With MS2, we obtain for tetragonal ZrVN<sub>2</sub> (space group P4/mmm) (remark: doubtful) a volume of 10.8 Å³/atom.